- gaseous CoCp, name: (cyclopentadienyl)cobalt: binary-encounter-Bethe (BEB) theory on G0W0 levels//ωB97X-D3(BJ) (remark: not checked against measurements) total electron-impact ionization cross section at 50 eV 16.2 Å², total electron-impact ionization cross section at 70 eV 17.3 Å², total electron-impact ionization cross section at 100 eV 17.1 Å², total electron-impact ionization cross section at 200 eV 14.3 Å², total electron-impact ionization cross section at 500 eV 8.88 Å², total electron-impact ionization cross section at 1000 eV 5.55 Å²